Computed values

1. Ge2STe [#8], under 6 GPa: WC computed band gap 0.2 eV
2. MoW [#67], -1.6% isotropic strain within the (001) plane: DFT-PBEsol longest distance from W to its first shell of neighbours 2.745 Å, strain normal to the (001) plane 1.435 %
3. CoPt2Si4Ti [#6]: DFT-r2SCAN density of states within about 0.2 eV of the Fermi level 0.297 states/eV per atom
4. NbO5Ta [#11], ε_biax = -4.5% in the (001) plane, all other strains zero: PET-MAD-S 1.6 (machine-learned potential) energy relative to the unstrained cell 81.98 meV/atom, mean in-plane stress, positive in tension -24.97 GPa
5. CdS2Zn [#156], using the CdZnSe2 cell parameters: DFT-PBEsol computed smallest direct gap 0.968 eV
6. AsINb [#8], uniaxially strained by -4.5% along [100]: DFT-PBE density of states within about 0.2 eV of the Fermi level 0.606 states/eV per atom, energy relative to the unstrained cell 2.659 meV/atom, uniaxial stress, positive in tension 0.039 GPa
7. Co6MgP4 [#187]: DFT-PBEsol density of states within about 0.4 eV of the Fermi level 0.562 states/eV per atom
8. CHfNNb [#123]: DFT-PBEsol density of states within about 0.2 eV of the Fermi level 0.349 states/eV per atom, mean Fermi velocity 8.012 10⁵ m/s, shear modulus (Hill average) 192.9 GPa, Young's modulus (Hill average) 476.9 GPa, elastic constant C11 569.8 GPa, elastic constant C12 248.7 GPa
9. Ag6Al8CuPt [#47]: WC density of states within about 0.4 eV of the Fermi level 0.341 states/eV per atom
10. iron digermanide (FeGe2) [#69], ε_biax = +2% in the (001) plane, all other strains zero: DFT-PBEsol mean distance to the nearest neighbour 2.516 Å, shortest distance from Ge to its first shell of neighbours 2.553 Å, longest distance from Ge to its first shell of neighbours 3.176 Å
11. C4La4Ni13 [#65]: DFT-PBE net moment 0.0 μB per atom
12. MoNb2ReS7Se, isolated sheet: revPBE (remark: doubtful) work function 5.3 eV
13. cuprous telluride (Cu2Te) [#225]: RPBE energy of formation 0.1 eV per atom [measured: Cu2Te (phase not stated): formation enthalpy = -41.8 kJ/mol (298.15 K)]
14. GeMg2O6Sn [#146], uniaxially strained by +1% along [11-20]: r²SCAN+rVV10 (remark: doubtful) hole mass (harmonic mean over directions) 1.898 m_e
15. In2YAl3N6 [Cm], +1% biaxial strain in the (001) plane: DFT-PBEsol lattice constant a 12.47 Å, lattice constant b 3.377 Å, lattice constant c 7.775 Å, density 5.059 g/cm³, mean distance to the nearest neighbour 1.965 Å, shortest distance from Y to its first shell of neighbours 2.165 Å
16. S4VW, isolated sheet, isotropic in-plane strain of +3%: PET-OMat-S (machine-learned potential) energy relative to the unstrained cell 24.73 meV/atom, mean in-plane stress, positive in tension 4.316 N/m